First-principles data

Cu2SSe in P3m1
functional: LDA
mean density of states in a window of roughly ±0.4 eV centred on E$_{F}$: 0.352 states/eV per atom

titanium orthosilicate (TiSiO$_{4}$) in P2
functional: GGA-PBE
volume: 16.7 Å³/atom